crystal & symmetry & system & method & remark & result \\
\hline
cadmium telluride (CdTe) & - & Ge$_{\mathrm{Te}}$ & DD-RSH-CAM & spin-orbit coupling matters here, and is left out & (2+/0) transition level above the valence band 0.62 eV; (2+/0) transition level below the conduction band 1.34 eV; (0/-) acceptor level above the valence band 0.96 eV; (0/-) acceptor level below the conduction band 1.00 eV; (-/2-) double acceptor level above the valence band 1.52 eV; (-/2-) double acceptor level below the conduction band 0.44 eV \\
hexagonal lanthana & P$\bar{3}$m1 & (Al$_{\mathrm{La}}$–Hf$_{\mathrm{La}}$) defect complex, in its lowest form at each charge & DD-r2SCAN & not checked against measurements & (+/-) transition level above the valence band 5.32 eV; pressure derivative of the (+1/-1) level position above the valence-band maximum 10 meV/GPa; shift per unit pressure of the (+1/-1) trap depth measured from the conduction band edge, E$_C$ − E$_T$ -7 meV/GPa \\
C-type Y$_{2}$O$_{3}$ & - & Mn substitutional on Y, yttrium site having 6 oxygen neighbours, mean distance 2.28 Å, excess of spin-up over spin-down worth 4 μB at charge 0 and 5 μB at charge -1 & DD-r2SCAN & - & (0/-) acceptor level above the valence band 3.19 eV; (0/-) acceptor level below the conduction band 3.63 eV \\
monoclinic Al7 B1 N8 & Cm & Ta$_{\mathrm{i}}$, an ordered alloy & HSE06 hybrid DFT & a lower state may be missing; spin-orbit coupling matters here, and is left out; less sure for a partly filled d or f shell; a charge may not be stable; the carriers may be the host's own; the host's gap may be too narrow; this method missed its lab check & (-/2-) double acceptor level above the valence band 4.95 eV; (-/2-) double acceptor level below the conduction band 0.09 eV \\
tetragonal hafnia (HfO$_2$) & P4$_2$/nmc & Ca$_{\mathrm{Hf}}$ & HSE06 hybrid DFT & the host's gap may be too narrow & (0/2-) transition level above the valence band 1.57 eV; (0/2-) transition level below the conduction band 4.77 eV \\
luzonite Ga$_3$AlAs$_4$ & - & Na$_{\mathrm{Al}}$, an ordered alloy & HSE06 hybrid DFT & - & (0/-) acceptor level above the valence band 0.30 eV; (0/-) acceptor level below the conduction band 1.37 eV; (-/2-) double acceptor level above the valence band 0.75 eV; (-/2-) double acceptor level below the conduction band 0.93 eV \\
sphalerite (zinc sulphide) & - & (Ag$_{\mathrm{Zn}}$–H$_{\mathrm{i}}$) defect complex, in its lowest form at each charge & DD-r2SCAN & not checked against measurements & (+/0) donor level above the valence band 0.26 eV; pressure derivative of the (+1/0) level position above the valence-band maximum -11 meV/GPa; shift per unit pressure of the (+1/0) trap depth measured from the conduction band edge, E$_C$ − E$_T$ 73 meV/GPa \\
CaF2 & Fm-3m & La on Ca's site next to interstitial F, in its lowest form at each charge & r2SCAN meta-GGA & not checked against measurements & (+/0) donor level above the valence band 0.27 eV; pressure derivative of the (+1/0) level position above the valence-band maximum -11 meV/GPa; shift per unit pressure of the (+1/0) trap depth measured from the conduction band edge, E$_C$ − E$_T$ 78 meV/GPa \\